Simulation summary

Q: What does r2SCAN+rVV10 give for the reaction Si-H* + HfCl4 → Si-HfCl3* + HCl on Si(100)-(2×1) with one Si–NH$_{2}$ and one Si–H per dimer and all Si–NH$_{2}$ sites along the same edge of the row (1.18 nm² periodic slab model)?
A: The Hf-Si distance of the bond formed in the reaction, in the product geometry is 2.93 angstrom.

Q: What does r2SCAN+rVV10 give for the reaction Si-H* + HfCp(NMe2)3 → Si-Hf(C5H5)(NMe2)2* + HNMe2 (HfCp(NMe2)3 = (cyclopentadienyl)tris(dimethylamido)hafnium) on 2×1 reconstruction of the Si$_{0.5}$Ge$_{0.5}$ (100) surface terminated with one hydrogen per dimerized atom (1.22 nm² periodic slab model) (remark: one random arrangement of the alloy)?
A: The Hf-Si distance of the bond formed in the reaction, in the product geometry is 2.81 angstrom.